Simulation summary

baddeleyite-type HfO2, lanthanum replacing hafnium complexed with an interstitial copper atom (La_{Hf}–Cu_{i}), total spin moment of 0 μB in the 0 charge state and 1 μB in the -1 charge state, with a metastable structure in the 0 charge state by DD-r2SCAN (remark: one charge is never the lowest (negative U); the host also self-traps holes; such values missed their lab check) → vertical emission energy if radiative (hole capture at charge -1) 4.34 eV
adsorbate-free Ru(0001), band of the C-C stretch of CH bonded to two C and Ru (mixed with the bend of CH bonded to two C and Ru; the 2nd highest in wavenumber of 5 such; 2 modes per cell) at the reacting site after the step RuCp2 → Ru(C5H5)* + C5H5*, cell area 1.0 nm² by r2SCAN+rVV10 (remark: such values missed their lab check in r2SCAN+rVV10; the product may have lower forms) → harmonic wavenumber of the band's lowest mode 1298 cm-1, harmonic wavenumber of the band's highest mode 1303 cm-1
4H-CSi [No. 186], gallium replacing silicon complexed with vanadium replacing silicon, lowest-energy configuration for each charge state by DD-r2SCAN (remark: the pair may not be bound; not checked against measurements) → lowest principal value of the elastic dipole (positive if it expands the crystal) (charge -2, Fermi level at the valence band top) 14.9 eV, middle principal value of the elastic dipole (positive if it expands the crystal) (charge -2, Fermi level at the valence band top) 15.3 eV, highest principal value of the elastic dipole (positive if it expands the crystal) (charge -2, Fermi level at the valence band top) 18.6 eV
hafnon (HfO4Si), manganese replacing hafnium (Mn_{Hf}), charge -1, spin 2, about C2v symmetry, nucleus: O with 1 Si at 1.63 Å, 1 Mn at 2.10 Å and 1 Hf at 2.21 Å, 2.1 Å from the atom with the most spin, mean of 2 alike by PBEsol on HSE06 geometries → isotropic ¹⁷O hyperfine coupling a -9.91 MHz, axial ¹⁷O hyperfine coupling b (A∥ = a + 2b) -0.70 MHz, net spin on the atom (in its Voronoi cell) 0.034 electrons
Ta_i in amorphous InGaZnO4, total charge +5, sample mean over the set of cells by r2SCAN meta-GGA (remark: a learned potential made the glass; a saddle is unconfirmed) → Bader charge of Ta (at the transition state of migration) 2.94 e, net spin moment (at the transition state of migration) 0.0 μB, distance from Ta to its nearest atom (at the transition state of migration) 1.88 Å, strain energy of the glass (at the transition state of migration) 12.81 eV
Si-Si oxidation in Si(SiH3)2F-SiH3 (Si cluster model) by aqueous H2O2 + NH3, 1 mol dm⁻³ preassociated etchant, 3 further water molecules treated explicitly, oxidation in more than one elementary step by LC-ωPBE-D3(BJ)/SMD//B3LYP-D4 (remark: this method missed its lab check) → Gibbs energy of the reactant complex relative to the separated reactants (25 °C) 26.4 kJ/mol, Gibbs energy of the intermediate relative to the separated reactants (adduct, 25 °C) 6.2 kJ/mol, Gibbs energy of the second transition state relative to the separated reactants (Si-O forms, Si-Si breaks, O-O breaks and H transfer, 25 °C) 52.1 kJ/mol, Gibbs energy of the product complex relative to the separated reactants (25 °C) -489.0 kJ/mol
gas-phase ligand exchange TaH3Cp2 + AlCl3 → TaH3CpCl + AlCpCl2 by transition-state theory with Eckart tunneling on ωB97M-V//ωB97X-D3(BJ) (remark: not checked against measurements; the pair may be trapped as a complex) → log10 of the rate constant in cm³ molecule⁻¹ s⁻¹ (100 °C, high-pressure limit) -27.6, log10 of the rate constant in cm³ molecule⁻¹ s⁻¹ (200 °C, high-pressure limit) -25.0, log10 of the rate constant in cm³ molecule⁻¹ s⁻¹ (300 °C, high-pressure limit) -23.2, log10 of the rate constant in cm³ molecule⁻¹ s⁻¹ (400 °C, high-pressure limit) -22.0
gaseous WO2H2, name: dihydridodioxotungsten by binary-encounter-Bethe (BEB) theory on G0W0 levels//ωB97X-D3(BJ) (remark: not checked against measurements) → total electron-impact ionization cross section at 200 eV 6.90 Å², total electron-impact ionization cross section at 500 eV 4.24 Å², total electron-impact ionization cross section at 1000 eV 2.62 Å²
F out-diffusion at Si-terminated TaSi2(10-12), 4.9 F/nm² adlayer (5 per cell), initial state: weakest-bound atom at its most stable site up to 2.15 Å deep, final state: at its most stable surface site, others adsorbed throughout by RPBE + harmonic transition-state theory on rescaled rev-vdW-DF2 geometries and vibrations (remark: not checked against measurements; a host atom moved far off its site) → log10 of the rate constant in s⁻¹ (200 °C) 9.8, log10 of the rate constant in s⁻¹ (300 °C) 10.3, log10 of the rate constant in s⁻¹ (400 °C) 10.7
amorphous Ga-Zn oxide (Ga:Zn = 2:1), Ga atom (with a share of the trapped electrons; neighbours O at 1.83, 1.86 and 1.91 Å; nearest metal Ga at 2.63 Å; 1.59 Å from the defect) at an O vacancy (charge 0; the missing O was bonded to 3 Ga; nearest metals Ga at 1.4 Å, Ga at 1.6 Å, Ga at 2.0 Å, Zn at 3.4 Å and Ga at 3.5 Å) by r2SCAN meta-GGA (remark: a learned potential made the glass) → gain of s electrons in the atom's sphere (relative to the same atom without the defect) 0.05
AlN, germanium replacing aluminum complexed with an interstitial hydrogen atom (Ge_{Al}–H_{i}), q = +1, S = 1/2, approximate Cs symmetry by r2SCAN on HSE06 geometries (remark: this charge is never the stable one) → net spin on all the Al atoms 0.07 electrons, net spin on all the Ge atoms 0.00 electrons, net spin on all the H atoms 0.53 electrons, net spin on all the N atoms 0.40 electrons
Si/C co-doped AlN (4.17% Si on metal sites, 4.17% C on anion sites) constrained to the flat-layered hexagonal geometry, σ = 0, single SQS configuration, Al46Si2C2N46 by HSE06 on r2SCAN+rVV10 geometries (remark: this method missed its lab check) → computed band gap (counting any defect levels) 4.50 eV
amorphous Ga-Zn oxide (Ga:Zn = 1:5), Zn atom (bonded to 4 O; 3.96 Å from the defect) at an O vacancy holding two H (charge 0; as two H on metals; the missing O was bonded to 4 Zn; nearest metals Zn at 1.6 Å, Zn at 2.1 Å, Zn at 2.1 Å, Zn at 2.7 Å and Zn at 3.5 Å) by r2SCAN meta-GGA (remark: not checked against measurements; a learned potential made the glass; includes a lasting rearrangement of the glass; with the core hole its sign may differ) → initial-state Zn 1s binding-energy shift (relative to its element's mean in the defect-free film) 0.26 eV, initial-state Zn 1s binding-energy shift (relative to the same atom without the defect) -0.19 eV
Se-site Si in free-standing 1T-HfSe2 single layer by r2SCAN+rVV10 (remark: such values missed their lab check) → transition level above valence band (-1/-2) 0.97 eV, transition level below conduction band (-1/-2) -0.02 eV, transition level relative to the vacuum level (-1/-2) -4.93 eV
O interstitial near the amorphous Al2O3/monolayer MoS2 interface, 0.2 Å into the monolayer MoS2 from interface 1, bonded to 1 S at charge 0, bonded to 1 Al + 1 S at charge -2 by HSE06+D3(BJ) (remark: one site in one model) → net spin moment (charge state -2) 0.00 μB, length of the O atom's shortest bond, to S (charge state -2) 1.535 Å, intrinsic atomic orbital (IAO) charge of the O atom (charge state -2) -0.83 e
sapphire (Al2O3), gallium replacing aluminum complexed with the oxygen self-interstitial (Ga_{Al}–O_{i}), charge -1, spin 1/2, about C1 symmetry, nucleus: Al with 6 O at 1.83 to 2.05 Å, 1.85 Å from the atom with the most spin by PBEsol on HSE06 geometries (remark: this charge is never the stable one; the isotropic part lacks core polarization) → isotropic ²⁷Al hyperfine coupling a -12.5 MHz, axial ²⁷Al hyperfine coupling b (A∥ = a + 2b) 0.78 MHz
polar orthorhombic (Pca21) Hf0.5Zr0.5O2 with Gd on 12.5% of the cation sites and compensating vacancies on 3.12% of the O sites, (111) film at 0% biaxial strain, one quasi-random Hf14Zr14Gd4O62 cell, uniform polarization reversal with oxygen crossing the cation planes, through Pbcm by r2SCAN meta-GGA (remark: not checked against measurements) → switching barrier 175.4 meV per formula unit, energy of the reversed state relative to the start, with the dopants left in place 26.4 meV per formula unit, spontaneous polarization (half the charge switched along c) 70.2 μC/cm²
In-Ga-O in the amorphous phase (In:Ga at. ratio 1:5), O atom (neighbours Ga at 1.88 Å (which has 5 O), Ga at 1.88 Å (4 O), Ga at 2.06 Å (5 O)), pristine structure from quench run 5, 1 eV line broadening, absolute energy scale set by the measured peak of ZnO by r2SCAN with a full core hole (remark: such values missed their lab check; a learned potential made the glass) → onset of the O K-edge absorption (where the cross-section reaches 0.25 Mb) 532.65 eV, centroid of the O K-edge absorption (over 528 to 548 eV) 539.10 eV, peak energy of the O K-edge absorption (1st of 3 peaks) 534.2 eV, peak energy of the O K-edge absorption (2nd of 3 peaks) 540.6 eV, peak energy of the O K-edge absorption (3rd of 3 peaks) 544.8 eV
Al(CH3)2Cl adsorbed on Al/Ru-terminated RuAl(110) by detailed balance with unit sticking on rev-vdW-DF2 (remark: this method missed its lab check on binding energies; some starts fell apart, so it may be short-lived) → log10 of the desorption rate constant in s⁻¹ (200 °C) -2.1, log10 of the desorption rate constant in s⁻¹ (300 °C) 1.4, log10 of the desorption rate constant in s⁻¹ (400 °C) 3.7
the reaction Al(C2H5)(hfac)* → Al(hfac)* + C2H5* on Al/Cu-terminated η2-CuAl(001) (axes b < c < a), hfac: hexafluoroacetylacetonate by r2SCAN+rVV10//rev-vdW-DF2 (remark: the same calculation in rev-vdW-DF2 missed its lab check) → activation barrier from the adsorbed reactant 1.67 eV
α-In2Se3-type Al2Se2Te QL, atomic order Se-Al-Se-Al-Te (bottom first), reversed form, fourfold metal above, in the cell of the polar form with fourfold metal below by HSE06 on r2SCAN+rVV10 geometries (remark: not checked against measurements) → valence band maximum relative to the vacuum above (at 0.29 of the way from Γ to M) -5.347 eV, conduction band minimum relative to the vacuum above (at M) -2.622 eV
amorphous In-Ga-Zn-O (In:Ga:Zn = 1:2:1), O atom (bonded to 1 Ga and 2 Zn at 1.80 to 1.93 Å), quenched structure 6, no defects by HSE06 on r2SCAN geometries (remark: such values missed their lab check; a learned potential made the glass) → quadrupole coupling C_Q of ¹⁷O 5.32 MHz
otherwise H-saturated Si(110), reaction Si2H6(g) → Si2H5* + H* (dissociative adsorption) at two top atoms that face each other across a trough (bare Si and bare Si), 1.25 nm² surface cell by rev-vdW-DF2//r2SCAN+rVV10 (remark: not checked against measurements) → adsorption energy before reaction (negative if bound) -0.28 eV, reaction energy (from the separated reactants to the product) -2.45 eV
α-quartz SiO2 [P3221], As on Si's site next to Zr on Si's site, net spin 0 μB at charge +1 and 1 μB at charge 0 by HSE06 hybrid DFT (remark: one charge is never the lowest (negative U); other motions may carry the capture; one vibration describes it poorly; such barriers missed their lab check, and real ones can be far lower) → Marcus capture barrier (electron capture at charge +1) 0.04 eV